DFT results

| formula | symmetry | theory | magnetic moment per atom [μB per atom] |
|---|---|---|---|
| monoclinic TaLaN2I2 | #10 | r²SCAN+rVV10 | 0.00 |